{"compound": "hydroxylated α-cristobalite SiO₂(101) with 4.9 single silanols per nm²", "system": "reaction O-Ru(C5H5)* + HCOOH → O-Ru(O2CH)* + CpH (co-reactant's ligand exchange; following O-H* + RuCp2 → O-Ru(C5H5)* + CpH; the grafted Ru is bonded to one O and one OH of the surface), 1.63 nm² simulation cell", "method": "HSE06-D3(BJ)//r2SCAN+rVV10", "remark": "not checked against measurements", "adsorption energy prior to reaction, negative for binding [eV]": -0.97}
{"compound": "fluorinated β-Ga2O3(010), with 11.6 F per nm²", "system": "ligand transfer F* + HCOOH → HCOO* + HF, which hands HCOO to a top Ga atom (originally bonded to 3 F and 2 O), 1.37 nm² cell", "method": "r2SCAN+rVV10", "remark": "not checked against measurements; the surface is metastable, as it has a lower form", "pre-reaction adsorption energy, negative for a bound state [eV]": -1.68, "final-state energy before desorption, relative to the separated reactants [eV]": -1.68, "ΔE_rxn (separated reactants → separated products, lowest-energy surface configuration found) [eV]": -1.06}
{"compound": "otherwise H-covered Si(001)-(2×1) with SB steps (rebonded)", "system": "reaction SiHCl3(g) → SiHCl2* + Cl* (dissociative adsorption) at two neighbouring rebonded atoms at a step's foot (bare Si and bare Si), 4.73 nm² simulation cell", "method": "r2SCAN+rVV10", "remark": "not checked against measurements", "adsorption energy prior to reaction, negative for binding [eV]": -0.39, "reaction energy with the separated reactants as the zero of energy, to the product [eV]": -2.48}
{"compound": "clean AlN(0001)-(2×2) with Al adatoms", "system": "reaction N2H4(g) → N2H3* + H* (dissociative adsorption; N2H3 goes to the Al rest atom and H to the Al adatom) at an adatom and the nearest rest atom (bare Al and bare Al), 1.00 nm² simulation cell", "method": "r2SCAN+rVV10", "remark": "not checked against measurements", "adsorption energy prior to reaction, negative for binding [eV]": -2.08, "reaction energy with the separated reactants as the zero of energy, to the product [eV]": -2.58}
{"compound": "fluorinated wurtzite ZnO(10-10), with 11.9 F per nm²", "system": "ligand transfer F* + BBr3 → Br* + BFBr2, which hands Br to a top Zn atom (originally bonded to 4 F and 1 O), 1.34 nm² cell", "method": "r2SCAN+rVV10", "remark": "not checked against measurements; the surface is metastable, as it has a lower form", "pre-reaction adsorption energy, negative for a bound state [eV]": -1.30, "reaction energy ΔE = E(separated products) − E(separated reactants) [eV]": -1.40, "final-state energy before desorption, relative to the separated reactants [eV]": -2.53, "E_des of the gaseous product [eV]": 1.13}
{"compound": "H-terminated Si₀.₅Ge₀.₅(100)-(2×1) with one H per dimer atom", "system": "reaction Si-H* + ZrCl4 → Si-ZrCl3* + HCl (ligand exchange on a hydrogen-ended surface), 1.22 nm² simulation cell", "method": "HSE06-D3(BJ)//r2SCAN+rVV10", "remark": "not checked against measurements; one random arrangement of the alloy", "adsorption energy prior to reaction, negative for binding [eV]": -0.75, "net reaction energy including product desorption, from separated reactants to separated products [eV]": 1.02, "product-complex energy relative to the separated reactants (products adsorbed, not yet desorbed) [eV]": 0.62, "product desorption energy [eV]": 0.40}
{"compound": "fluorinated monoclinic HfO2(-111), with 18.3 F per nm²", "system": "ligand transfer F* + Hacac → acac* + HF, which hands acac to a top Hf atom (originally bonded to 5 F and 3 O), 1.31 nm² cell", "method": "ωB97M-V//r2SCAN+rVV10", "remark": "not checked against measurements; the starting site has a lower form; the surface is metastable, as it has a lower form", "pre-reaction adsorption energy, negative for a bound state [eV]": -1.52, "reaction energy ΔE = E(separated products) − E(separated reactants) [eV]": -0.74}
{"compound": "clean α-Al₂O₃(0001) surface", "system": "ligand transfer O* + CCl4 → O-CCl3* + Cl*, which hands Cl to a top Al atom (originally bonded to 3 O), in-plane supercell area: 1.37 nm2", "method": "rev-vdW-DF2//r2SCAN+rVV10", "remark": "not checked against measurements", "pre-reaction adsorption energy, negative for a bound state [eV]": -0.63}
{"compound": "TiN(111), with a full layer of NH in the places of the next N", "system": "reaction N-H* + MoO2Cl2 → N-MoO2Cl* + HCl (first ligand exchange), 0.93 nm² cell", "method": "r2SCAN+rVV10", "remark": "not checked against measurements; the path was followed in a higher electronic state", "adsorption energy prior to reaction, negative for binding [eV]": -1.14}
{"compound": "β-Si₃N₄(0001) with mixed NH₂ (6.0 per nm²) and NH (6.0 per nm²) termination", "system": "reaction N-H* + Si2Cl6 → N-Si(SiCl3)Cl2* + HCl (first ligand exchange; SiCl3 = trichlorosilyl), 1.50 nm² simulation cell", "method": "HSE06-D3(BJ)//r2SCAN+rVV10", "remark": "not checked against measurements", "adsorption energy prior to reaction, negative for binding [eV]": -1.04}
{"compound": "H-covered Ge(111)", "system": "reaction SnH4(g) + H* → SnH3* + H2(g) (exchange with a surface group; the two bonds swap partners) at a surface Ge atom, 1.25 nm² simulation cell", "method": "rev-vdW-DF2//r2SCAN+rVV10", "remark": "not checked against measurements", "adsorption energy prior to reaction, negative for binding [eV]": -0.15, "best-site reaction energy including product desorption, from separated reactants to separated products (best of the sites found) [eV]": -0.70}